Computed values

C in Si(001) at +4% strain under Bi at Δμ = −0.48 eV was studied in r2SCAN, where its surface energy γ equals 0.882 J m-2, its Δμ at which the surface clears equals -1.09 eV, its average surface stress equals -0.437 N/m, its distance in chemical potential to a phase boundary equals 0.41 eV and its ΔE$_{seg}$ equals -0.111 eV.
Within r2SCAN, Si in Ge(001) at +3% strain under As at Δμ = −0.2 eV is found to have a surface energy γ of 0.662 J m-2, a Δμ at which the surface clears of -0.590 eV, an average surface stress of 1.70 N/m, a distance in chemical potential to a phase boundary of 0.39 eV and a ΔE$_{seg}$ of 0.0400 eV.